Calculated properties

According to DFT (r2SCAN), PdAuGe2 (space group P21/m) has a states at Fermi level with spin-orbit coupling of 0.29 per eV per atom.
According to DFT (r2SCAN), Sc2CoAgC (space group P4/mmm) has a volume of 15.4 Å³ per atom.